Simulation summary

Compound, Space group, Case, Functional, Remark, Surface energy [J/m2]
CoPt2NiSi2, R3m, "(11-20) surface, 5.8 Å film", LDA, doubtful: it includes the strain energy of another functional's geometry, 2.4
FeTaP, Pnma, "(0 1 0) face, t_film = 3.5 Å", LDA, doubtful, 3.1